Simulation summary

Within optB88-vdW//rev-vdW-DF2, NHN adsorbed on the W(110) surface (remark: the same calculation in rev-vdW-DF2 missed its lab check) is found to have a formation energy referenced to gas-phase NH$_3$ and H$_2$ of -0.39 eV.
Within HSE06 on r²SCAN geometries, an O atom (bonded to 3 In; to 3 In and 1 Ga without the defect; 2.63 Å from the defect) at an O vacancy (charge +2; the missing O was bonded to 1 In, 1 Ga and 1 Zn; nearest metals Zn at 2.2 Å, Ga at 2.5 Å, In at 2.7 Å, Ga at 3.2 Å and In at 3.4 Å) in melt-quenched amorphous InGaZnO$_4$ (quench rate 3 K/ps) (remark: such values missed their lab check; a learned potential made the glass) is found to have a ¹⁷O quadrupole coupling constant (C_Q) of 4.44 MHz.
Within harmonic transition-state theory on optB88-vdW//rev-vdW-DF2, the reaction HN(CH3)2* → N(CH3)2* + H* on Ru(0001) (remark: the same calculation in rev-vdW-DF2 missed its lab check on barriers) is found to have a log₁₀ of the forward rate constant k$_f$ (s⁻¹) at 200 °C of 3.5, a log₁₀ of the forward rate constant k$_f$ (s⁻¹) at 300 °C of 5.3, a log₁₀ of the forward rate constant k$_f$ (s⁻¹) at 400 °C of 6.5, a common logarithm of the rate constant of the back reaction in s⁻¹ per site, at 300 °C and unit coverages of 3.0 and a log10 of the reactive sticking coefficient at 300 °C of -0.2.
Within optB88-vdW//rev-vdW-DF2, the C(CH$_2$CH$_3$)CH$_2$CH$_2$CHCH ring adsorbed on Rh(111) (remark: the same calculation in rev-vdW-DF2 missed its lab check) is found to have a formation energy referenced to gas-phase CH$_4$ and H$_2$ of 4.61 eV.
Within PBEsol ΔSCF on r²SCAN+rVV10 geometries, a surface Cu atom (bonded to 9 Cu, and to Cl of the adsorbate; 0.1 Å above the adsorbate-free surface's top heavy atom; one of 2 alike) beside intact adsorbed SbCl3 on bare Cu(111) (coverage 1.14 per nm²) (remark: its lab check passed, but had no case like this; at best metastable, as a reacted form is lower) is found to have a Cu 2p3/2 core-level binding energy (CLBE, Fermi-level reference, aligned to one measured peak) of 932.65 eV and a XPS chemical shift of Cu 2p3/2 from the substrate component of -0.16 eV.
Within DFT (r2SCAN), calcium- and hafnium-codoped wurtzite GaN, with 4.17% and 4.17% of cation sites occupied, respectively (zero stress, single Ga$_{44}$Ca$_2$Hf$_2$N$_{48}$ SQS, monodomain state) (remark: not checked against measurements) is found to have a stiffness coefficient C11 of 327 GPa, a stiffness coefficient C12 of 132 GPa, a stiffness coefficient C13 of 103 GPa, a stiffness coefficient C33 of 340 GPa and a stiffness coefficient C44 of 88 GPa.
Within r²SCAN+rVV10, the reaction iPrOH → C3H7O* + H* (by C-H scission, on the surface's metal atoms; iPrOH = isopropanol) on bare TiN(100) (1.16 nm² cell) is found to have a Bader charge of the reacting Ti atom at the transition state of 1.84 e, a Bader charge of the reacting C atom at the transition state of -0.24 e and a Bader charge of the reacting H atom at the transition state of -0.21 e.
Within transition-state theory on rev-vdW-DF2//r²SCAN+rVV10, tetrakis(ethylmethylamido)hafnium adsorbed on a full inhibitor layer of butylphosphonic acid (bound by BuPO3H2 + OH* → PC4H10O3* + H2O; 3.4 per nm²) on amorphous SiO2 with 4.1 OH per nm² (1.45 nm² cell, gas at 10 Pa) (remark: not checked against measurements; one patch of a glass that a learned potential made; the slab has a lower form; with estimated vibrations) is found to have a lg θ$_{eq}$ for molecular adsorption at 250 °C, with no reactions considered of -8.8.